Simulation summary

1. AlMnPtTi (F-43m): DFT-r2SCAN energy above the hull (EAH) 44 meV/atom, cohesive energy E<sub>c</sub> 5.00 eV/atom, crystallographic density D<sub>x</sub> 9.92 g/cm^3, formation enthalpy with spin-orbit coupling -0.708 eV/atom
2. trigonal CrLaO6Ti (P-31c, trigonal): r²SCAN+U energy above the hull (EAH) 115 meV/atom, crystallographic density D<sub>x</sub> 4.89 g/cm^3